1. adsorbate-free amorphous HfO2, reaction Hf* + 2 BBr3(g) → [2 B in Hf's place, with 2 Br adsorbed]* + HfBr4(g) at a top Hf atom (originally bonded to 5 O), surface unit cell of 1.19 nm²: rev-vdW-DF2//r2SCAN+rVV10 (remark: not checked against measurements; one patch of a glass that a learned potential made; the new atom lies far from the old one's site) ΔE_rxn of the conversion -4.38 eV
2. clean α-Al2O3(0001), reaction Al* + HfCl4(g) → [1 Hf in Al's place, with 1 Cl adsorbed]* + AlCl3(g) at a top Al atom (originally bonded to 3 O), surface unit cell of 1.37 nm²: RPBE//r2SCAN+rVV10 (remark: not checked against measurements) ΔE_rxn of the conversion -0.37 eV
3. pristine MgO(100) surface, reaction Mg* + TaCl5(g) → [1 Ta in Mg's place, with 3 Cl adsorbed]* + MgCl2(g) at a top Mg atom (originally bonded to 5 O), surface unit cell of 1.41 nm²: r2SCAN+rVV10 (remark: not checked against measurements) ΔE_rxn of the conversion -1.65 eV
4. uncovered (110) surface of SnO2 in the rutile structure, reaction Sn* + 2 AlCl3(g) → [2 Al in Sn's place, with 2 Cl adsorbed]* + SnCl4(g) at a top Sn atom (originally bonded to 5 O), surface unit cell of 1.29 nm²: RPBE//r2SCAN+rVV10 (remark: not checked against measurements; sensitive to the slab's thickness; the new atom lies far from the old one's site) ΔE_rxn of the conversion -3.33 eV